Compound, Space group, Case, Theory, Remark, E_surf [J/m²]
(321) GeSi31 surface, #217, -, DFT (r2SCAN), may be polar, 1.72
Li2RhPb, F-43m, (111) surface, r2SCAN+rVV10, -, 0.93
(411) TiSi31 surface, #217, -, DFT (r2SCAN), may be polar, 1.47
Zn16SeS15, I-43m, (100) surface, DFT (r2SCAN), -, 1.41